Simulation summary

At the r²SCAN+rVV10 level, C<sub>9</sub>H<sub>11</sub>MnN<sub>9</sub>O<sub>2</sub> in C2/c shows an effective density of states in the valence band at room temperature of 6.6e+20 cm⁻³, an energy separation to the next valence band of the same spin of 0.03 eV and an energy spacing ΔE between the α- and β-spin valence-band tops of 1.24 eV.
At the r²SCAN+rVV10 level, C<sub>22</sub>H<sub>26</sub>Br<sub>2</sub>CuN<sub>2</sub>O<sub>4</sub> in P-1 shows an effective density of states in the valence band at room temperature of 4.8e+20 cm⁻³, an energy separation to the next valence band of the same spin of 0.00 eV and an energy spacing ΔE between the α- and β-spin valence-band tops of 0.07 eV.
According to r²SCAN+rVV10, Pb2OsF8 in P-1 has an effective density of states in the valence band at room temperature of 2.1e+21 cm⁻³ and an energy separation to the next valence band of the same spin of 0.60 eV.
At the r²SCAN+U+rVV10 level, RbTlV2Cl8 in R-3 shows an effective density of states in the valence band at room temperature of 4.4e+20 cm⁻³, an energy separation to the next valence band of the same spin of 0.01 eV and an energy spacing ΔE between the α- and β-spin valence-band tops of 1.31 eV.
According to r²SCAN+U, CoMg<sub>30</sub>O<sub>32</sub>V in P4/mmm has an effective density of states in the valence band at room temperature of 1e+21 cm⁻³, an energy separation to the next valence band of the same spin of 0.00 eV and an energy spacing ΔE between the α- and β-spin valence-band tops of 2.25 eV.
At the r²SCAN+U+rVV10 level, Cl<sub>7</sub>Tl<sub>3</sub>V in Cm shows an effective density of states in the valence band at room temperature of 1.1e+20 cm⁻³, an energy separation to the next valence band of the same spin of 0.10 eV and an energy spacing ΔE between the α- and β-spin valence-band tops of 0.05 eV.
According to r²SCAN+U, CuMnO<sub>3</sub> in P-1 has an effective density of states in the valence band at room temperature of 1.5e+20 cm⁻³, an energy separation to the next valence band of the same spin of 0.23 eV and an energy spacing ΔE between the α- and β-spin valence-band tops of 0.47 eV.
At the r²SCAN+U level, ZnNiMoO(PO4)2 in Pnma shows an effective density of states in the valence band at room temperature of 1.2e+20 cm⁻³, an energy separation to the next valence band of the same spin of 0.00 eV and an energy spacing ΔE between the α- and β-spin valence-band tops of 1.53 eV.
At the DFT-r2SCAN level, Ac<sub>2</sub>N<sub>6</sub>NpU in Fm-3m shows an effective density of states in the valence band at room temperature of 2.6e+19 cm⁻³, an energy separation to the next valence band of the same spin of 0.00 eV and an energy spacing ΔE between the α- and β-spin valence-band tops of 0.16 eV.
According to r²SCAN+U, NaZnFe2(PO4)3 in P212121 has an effective density of states in the valence band at room temperature of 1.2e+21 cm⁻³, an energy separation to the next valence band of the same spin of 0.00 eV and an energy spacing ΔE between the α- and β-spin valence-band tops of 0.01 eV.
According to DFT-r2SCAN, Cs2MnH6 in P63mc has an effective density of states in the valence band at room temperature of 1e+21 cm⁻³, an energy separation to the next valence band of the same spin of 0.00 eV and an energy spacing ΔE between the α- and β-spin valence-band tops of 0.09 eV.
At the r²SCAN+U level, Ba9Ca3La4Fe8O30 in P1 shows an effective density of states in the valence band at room temperature of 1.1e+20 cm⁻³, an energy separation to the next valence band of the same spin of 0.04 eV and an energy spacing ΔE between the α- and β-spin valence-band tops of 0.12 eV.